Computed values

Crystal  Symmetry  Case  Method  Remark  Result
bare a-InGaZnO4  -  C atom (bonded to 2 O and C) of intact adsorbed acetic acid, at a coverage of 0.86/nm²  r²SCAN on r²SCAN+rVV10 geometries  one small patch, and a learned potential made the glass; at best metastable, as a reacted form is lower; less sure, as electrons probably drifted into a level that the hole pulls down  Bader charge of C (with the core hole, counting its charge) 0.46 e; adsorbate's gain of Bader electrons with the core hole (which overstates the charge transfer) 0.28
amorphous SiO2 with 4.1 OH per nm²  -  isopropanol adsorbed, 1.45 nm² cell  r²SCAN+rVV10  one patch of a glass that a learned potential made; the slab has a lower form  change in the cell's dipole moment on adsorption (positive if its positive end points outward) 0.11 e Å; zero-point correction to the adsorption energy 0.06 eV; harmonic entropy of adsorption (250 °C, 1 bar) -173 J/(mol K)
SiHN(C(CH3)(NCH3))(CH3) surface species on rhodium (111)  -  -  rev-vdW-DF2  this method missed its lab check; some starts fell apart, so it may be short-lived  formation energy (against CH4(g), NH3(g), SiH4(g) and H2(g)) 1.22 eV
baddeleyite-type hafnium oxide  -  pair made of Al at the Hf position and F at the O position, charge +1, spin 1/2, on the O site with 3 Hf at a mean 2.08 Å, about C1 symmetry, nucleus: Al with 5 O at 1.84 to 2.00 Å, part of the defect, 2.91 Å from the atom with the most spin  DD-PBE0 on HSE06 geometries  a lower, rearranged state exists  quadrupole coupling eQVzz/h of ²⁷Al 10.0 MHz; net spin on the atom (in its Voronoi cell) -0.004 electrons
formation of the H⁺/ReO3⁻ ion pair in electron collisions with free ReO3H molecules  -  -  r²SCAN-D4//ωB97X-D3(BJ)  not checked against measurements  thermochemical threshold energy at 0 K 13.82 eV
(2×1) reconstruction of clean Si(001)  -  band of the antisymmetric C-H stretch of CH3 bonded to Si (2 modes per cell) at the reacting site after the step SiH3CH3(g) → SiH2CH3* + H* (at the two atoms of one dimer (bare Si and bare Si)), in-plane cell area of 2.4 nm²  DFT-PBEsol  the product may have lower forms  mean length of the stretching bonds 1.103 Å
O-site N dopant in amorphous InGaZnO (In/Ga/Zn = 2/1/3)  -  at the oxygen site with four indium nearest neighbours at 2.19, 2.22, 2.23 and 2.25 Å prior to defect formation  DD-PBE0  a learned potential made the glass; not checked against measurements, and a related check on crystals missed; one site in one model  transition level below conduction band (+1/-1) 1.10 eV; transition level above valence band (+1/-1) 2.10 eV
trigonal yttrium oxyfluoride  -  C at the Y position, dopant-favourable growth limit, (Δμ_C, Δμ_Y) = (0, -6.25) eV with respect to the elements  r²SCAN with HSE06 band edges  an unsure finite-size correction; not checked against measurements  formation energy with Fermi level at valence band top (charge -3) 18.71 eV
clean Ru(0001) surface  -  reaction Hf(NMe2)4 → C8H23HfN4* + H* (by C-H scission; Hf(NMe2)4 = tetrakis(dimethylamido)hafnium) at a full inhibitor layer of butanethiol (bound by BuSH → C4H9S* + ½ H2; 5.7 per nm²), A = 1.57 nm² per cell  optB88-vdW//r²SCAN+rVV10  not checked against measurements; a surface atom is drawn up, over an unknown barrier; from a constrained structure, not a true saddle  transition-state energy (relative to the separated reactants) 4.19 eV; activation barrier (from the adsorbed state) 4.95 eV; shift of the transition-state energy by the inhibitor (inhibited less uninhibited surface, each at its best site) 6.92 eV
gas-phase dissociative electron attachment e⁻ + SiF3(SMe) → SiF2(SMe)⁻ + F  -  -  B2GP-PLYP-D3(BJ)//ωB97X-D3(BJ)  not checked against measurements  thermochemical threshold energy at 0 K 4.66 eV
4H-SiC  P63mc  interstitial Ir, net spin 1 μB at charge +2 and 0 μB at charge +1, in a metastable form at charge +2  DD-r²SCAN  one charge is never the lowest (negative U); from an extrapolated curve; such barriers missed their lab check, and real ones can be far lower  classical capture barrier from the configuration-coordinate curves (hole capture at charge +1) 0.00 eV
interstitial H near the interface of SiO2 on Si(001) under 1.5% biaxial compression  -  5.7 Å into the amorphous SiO2 from interface 1, bonded to 1 O at charge +1, bonded to 1 Si at charge -1  DFT-HSE06  one site in one model; this method missed its lab check; includes rebonding  mass-weighted displacement ΔQ between the charge states (+1/-1) 6.2 amu^½ Å